With GGA-PBEsol, we obtain for calcium fluoride (space group Fm-3m) (ε_biax = +3% in the (110) plane, all other strains zero) a mean electron effective mass of 0.55 m_e.